DFT results

We ran DFT-r2SCAN on CeHf3N4 [R-3m, no. 166] and found that its ΔE_f is -1.9 eV atom⁻¹.
We ran r2SCAN+rVV10 on orthorhombic Sb2O3 [Pccn, no. 56] and found that its net magnetic moment μ is 0.0 μB/atom.
We ran DFT-r2SCAN on Ta9O21(PO4) [P4/n, no. 85] and found that its crystal density is 7.32 g/cm³, its decomposition energy ΔE_d (compound minus competing phases) is -10 meV atom⁻¹ and its atomisation energy per atom is 7.22 eV atom⁻¹.
When SbBO3 [P21/c, no. 14] is calculated with DFT-r2SCAN, the static dielectric constant κ is 42.